Simulation summary

We ran HSE06+D3(BJ) on monoclinic Zr2Pt2S2Te3Se3 in Cm (remark: doubtful: it includes the strain energy of another functional's geometry) and found that its alloy formation enthalpy from the Pm parent compounds ZrPtSSe3 and ZrPtSTe3 is 23.48 meV atom⁻¹. When Zr2Pt2S2Te5Se in Cm is calculated with PBEsol (remark: doubtful: it includes the strain energy of another functional's geometry), the alloy formation enthalpy from the Pm parent compounds ZrPtSSe3 and ZrPtSTe3 is 14.88 meV atom⁻¹.